Formula; Symmetry; Theory; Result
Mg15H22F8; C2/m; HSE06 hybrid DFT; "calculated minimum direct band gap 5.97 eV; crystal density 1.25 g cm⁻³; energy relative to competing phases 50 meV/atom"
tetragonal Ba2PdH4; I4/mmm; r2SCAN meta-GGA; calculated minimum direct band gap 1.93 eV